Simulation summary

Q: What does r²SCAN give for a neutral Ga-on-Mg antisite in MgLaCuGa (F-43m) (32-atom cell)?
A: The avg. 1NN radial relaxation around the defect (+ outward, − inward) is 0.018 Å and the maximum change in position of a host atom is 0.059 Å.